{"formula": "orthorhombic Si3Ge2Sn", "sg": "Imm2, #44", "case": "-1% biaxial strain parallel to (001)", "xc": "GGA-PBEsol", "remark": "doubtful: the gap is so narrow that the bands may be crossed or inverted", "computed bandgap [eV]": 0.14}
{"formula": "Ga2SeTe2", "case": "2D form", "xc": "GGA-PBE", "computed bandgap [eV]": 0.00}